Computed values

When the phosphorus-manganese pair (P_N–Mn_Ga) in gallium nitride (charge 0, spin 2, about C3v symmetry, nucleus: Ga with 4 N at 1.94 to 2.01 Å, 4.65 Å from the atom with the most spin) is calculated with HSE06 (remark: the isotropic part lacks core polarization), the isotropic ⁶⁹Ga hyperfine coupling a is 4.25 MHz and the axial ⁶⁹Ga hyperfine coupling b (A∥ = a + 2b) is 0.30 MHz.